Simulation summary

With MACE-MPA-0 (machine-learned potential), we obtain for the (10-10) surface of PdTe2 (space group P-3m1) (3.5 Å film) a surface energy per unit area of 0.17 J/m2.